Simulation summary

Compound & System & Theory & Remark & Result \\
\hline
pristine W(110) & reaction Mo(cht)(CO)3 → C10H7MoO3* + H* (by C-H scission; Mo(cht)(CO)3 = tricarbonyl(cycloheptatriene)molybdenum) at a full inhibitor layer of butanal (bound by butanal → C4H7O* + ½ H2; 4.0 per nm²), less one molecule per cell,, 1.48 nm² cell & r²SCAN+rVV10 & the inhibitors move aside, over an unknown barrier & d(C–H) of the reacting pair at the TS 1.45 Å; d(H–W) of the reacting pair at the TS 1.85 Å; d(C–W) of the reacting pair at the TS 2.34 Å \\
clean TiN(100) & bis(ethylcyclopentadienyl)ruthenium adsorbed on a full inhibitor layer of 1,2-ethanedithiol (bound by ethanedithiol → C2H5S2* + ½ H2; 3.4 per nm²), less one molecule per cell,, 1.78 nm² cell & r²SCAN+rVV10 & the reference layer relaxed to a lower form & nearest-neighbor distance from the molecule's C to surface Ti 2.83 Å; Δz of the precursor's Ru from the undisturbed layer's top heavy atom, positive above it 0.9 Å; net molecular charge in the adsorbed state (Bader partitioning) -0.06 e \\
pristine Ru(0001) & tricarbonyl(trimethylenemethane)ruthenium adsorbed on a full inhibitor layer of (tert-butyl)(dimethylamino)dimethylsilane (bound by SiMe2(tBu)(NMe2) → SiC8H20N* + ½ H2; 1.9 per nm²), 1.57 nm² cell & transition-state theory on optB88-vdW//r²SCAN+rVV10 & not checked against measurements; it binds more strongly between the inhibitors; with estimated vibrations & Arrhenius E_des for intact molecular desorption at 250 °C 0.67 eV; common logarithm of k_des in s⁻¹ for the molecularly adsorbed species leaving intact at 150 °C 9.5; common logarithm of k_des in s⁻¹ for the molecularly adsorbed species leaving intact at 250 °C 11.1; common logarithm of k_des in s⁻¹ for the molecularly adsorbed species leaving intact at 350 °C 12.1 \\
pristine Cu(111) & (1-ethyl-1,4-cyclohexadiene)(ethylbenzene)ruthenium adsorbed on a full inhibitor layer of butanethiol (bound by BuSH → C4H9S* + ½ H2; 6.1 per nm²), 1.48 nm² cell & optB88-vdW//r²SCAN+rVV10 & not checked against measurements & E_ads of the molecule (negative = bound) -0.85 eV \\
a-MoO3 with 4.1 OH/nm² (Mo native oxide model) & reaction O-H* + MoCl5 → O-MoCl4* + HCl at a full inhibitor layer of acetic acid (bound by AcOH + OH* → C2H3O2* + H2O; 4.1 per nm²), less one molecule per cell,, 1.46 nm² cell, gas at 10 Pa & transition-state theory on HSE06-D3(BJ)//r²SCAN+rVV10 & not checked against measurements; a structure isn't fully relaxed; from a constrained structure, not a true saddle; one patch of a glass that a learned potential made; the products lie above the transition state; the reference layer relaxed to a lower form; with estimated vibrations & decadic logarithm of the reaction probability per incident molecule at 400 °C -1.2 \\
amorphous HfO2 surface with an OH density of 6.7 nm⁻² & tetrakis(dimethylamido)hafnium adsorbed on a full inhibitor layer of (3-aminopropyl)triethoxysilane (bound by APTES + H* → SiC7H18NO2* + C2H6O; 1.7 per nm²), less one molecule per cell,, 1.19 nm² cell & r²SCAN+rVV10 & one patch of a glass that a learned potential made; the reference layer relaxed to a lower form & nearest-neighbor distance from the molecule's N to surface H 1.68 Å; nearest-neighbor distance from the molecule's Hf to surface O 2.28 Å; Δz of the precursor's Hf from the undisturbed layer's top heavy atom, positive above it -0.1 Å; net molecular charge in the adsorbed state (Bader partitioning) 0.04 e \\
amorphous SiO2 with a methylated surface, used as a model of SiOCH, having 2.8 Si-CH3 and 1.4 OH per square nanometer & reaction Co(CO)3(NO) → Co(CO)2(NO)* + CO at a full inhibitor layer of (dimethylamino)trimethylsilane (bound by SiMe3(NMe2) + H* → SiC3H9* + C2H7N; 0.7 per nm²), 1.45 nm² cell, gas at 10 Pa & transition-state theory on HSE06-D3(BJ)//r²SCAN+rVV10 & not checked against measurements; from a constrained structure, not a true saddle; its electronic state is in doubt; one patch of a glass that a learned potential made; the slab may have a lower form; with estimated vibrations & Arrhenius activation energy for reaction from the adsorbed state (250 °C) 1.27 eV; common logarithm of the forward reaction rate coefficient (per second, from the adsorbed state) at 250 °C 1.0; log10 of the reverse rate constant in s⁻¹ at 250 °C 11.9; decadic logarithm of the reaction probability per incident molecule at 250 °C -11.3 \\
Cu2O(100) with 5.6 bridging OH per nm² (a model of copper's native oxide), carrying the product of O-H* + RuCpEt(CO)2 → O-RuEt(CO)2* + CpH & reaction RuEt(CO)2* + H2 → RuH(CO)2* + C2H6, 1.43 nm² cell, gas at 10 Pa & transition-state theory on optB88-vdW//r²SCAN+rVV10 & not checked against measurements; a higher saddle may lie on the way; the path was followed in a higher electronic state; the precursor's own reaction is doubtful & Arrhenius activation energy for reaction from the adsorbed state (250 °C) 1.18 eV; common logarithm of the forward reaction rate coefficient (per second, from the adsorbed state) at 250 °C -1.1; decadic logarithm of the reaction probability per incident molecule at 250 °C -13.9 \\
clean NiAl(110) & reaction MoOCl4 → MoCl4* + O*, 0.92 nm² cell & r²SCAN+rVV10 & - & dTS(Mo–O) of the bond cleaved in the reaction 2.60 Å; lower bound on the imaginary frequency of the transition state 63 cm-1; zero-point correction to the TS energy referenced to the separated reactants -0.02 eV \\
hydroxylated monoclinic ZrO2(-111), with 4.5 bridging OH per nm², carrying the product of O-H* + Ru(EtCp)(NC4H4) → O-Ru(EtCp)* + pyrrole & H2 adsorbed, 1.33 nm² cell, gas at 10 Pa & transition-state theory on HSE06-D3(BJ)//r²SCAN+rVV10 & not checked against measurements; the precursor's own reaction is doubtful & log10 of the fractional coverage of physisorbed or chemisorbed intact molecules in equilibrium with the gas at 250 °C, not counting reactions -7.9 \\
Si0.5Ge0.5(100), with OH on each dimer's Si and H on its Ge, on alternate sides of the row & tricarbonyl(trimethylenemethane)ruthenium adsorbed, 1.22 nm² cell & r²SCAN+rVV10 & one random arrangement of the alloy & nearest-neighbor distance from the molecule's O to surface H 2.14 Å \\
amorphous Al2O3 surface with an OH density of 7.2 nm⁻² & reaction O-H* + InMe3 → O-InMe2* + CH4 (InMe3 = trimethylindium) at a full inhibitor layer of aniline (bound by aniline + OH* → C6H6N* + H2O; 4.5 per nm²), 1.11 nm² cell & ωB97M-V//r²SCAN+rVV10 & not checked against measurements; one patch of a glass that a learned potential made; the slab has a lower form & ETS relative to the separated reactants 0.81 eV; ΔE‡ (from the adsorbed state) 1.35 eV; transition-state destabilization by the inhibitor (positive if raised), inhibited minus uninhibited surface at their respective best sites 1.58 eV; energy of the adsorbed products relative to the separated reactants -0.11 eV; reaction energy to the fully separated products, referenced to the separated reactants -1.71 eV \\
a-Si3N4 surface bearing 4.3 NH2 groups and 4.3 NH groups per nm² & reaction [C2H4S2]H* + Hf(NMe2)4 → [C2H4S2]Hf(NMe2)3* + HNMe2 (Hf(NMe2)4 = tetrakis(dimethylamido)hafnium) at a full inhibitor layer of 1,2-ethanedithiol (bound by ethanedithiol + NH2* → C2H5S2* + NH3; 3.4 per nm²), 1.16 nm² cell, gas at 10 Pa & transition-state theory on HSE06-D3(BJ)//r²SCAN+rVV10 & not checked against measurements; its edge-sharing tetrahedra may be unusually reactive; one patch of a glass that a learned potential made; the reference layer relaxed to a lower form; the slab has a lower form; the top may be a constrained point on the way into the layer; with estimated vibrations & log10 of the net rate per site in s⁻¹ at 150 °C, ignoring competing reactions 3.8; log10 of the net rate per site in s⁻¹ at 250 °C, ignoring competing reactions 2.7; log10 of the net rate per site in s⁻¹ at 350 °C, ignoring competing reactions 1.8 \\
bare cubic TaN(100), distorted & reaction MoCl5 → MoCl4* + Cl*, 1.54 nm² cell, gas at 10 Pa & transition-state theory on rev-vdW-DF2//r²SCAN+rVV10 & this method missed its lab check on sticking probabilities; from a constrained structure, not a true saddle; includes a rearrangement of the surface; its electronic state is in doubt; the ideal slab's distortion is peculiar to this cell; with estimated vibrations & Arrhenius activation energy for reaction from the adsorbed state (250 °C) 0.52 eV; common logarithm of the forward reaction rate coefficient (per second, from the adsorbed state) at 250 °C 7.6 \\
pristine Mo(110) & MoCl5 adsorbed on a full inhibitor layer of 1-hexene (bound by BuCHCH2 → BuCHCH2*; 3.3 per nm²), 1.54 nm² cell & transition-state theory on r²SCAN+rVV10 & not checked against measurements; the adsorbed precursor has a lower state, perhaps behind a barrier; with estimated vibrations & log10 of the prefactor of molecular desorption in s⁻¹ at 400 °C 18.1 \\
pristine Co(0001) & reaction RuCpEt(CO)2 → Ru(C5H5)Et(CO)* + CO* (RuCpEt(CO)2 = dicarbonyl(cyclopentadienyl)(ethyl)ruthenium), 0.84 nm² cell & RPBE//r²SCAN+rVV10 & r2SCAN+rVV10 missed its lab check on barriers & ΔE‡ (from the adsorbed state) 0.21 eV; ETS relative to the separated reactants 0.64 eV \\